We ran DFT-r2SCAN on Ti at the Σ11 (113)[1-10] symmetric tilt grain boundary in bcc Mo (substituting for Mo 3.7 Å from the boundary plane, one solute atom per 0.99 nm²) (remark: this method missed its lab check) and found that its solute binding energy relative to a substitutional site in bulk Mo, negative if bound is 0.13 eV.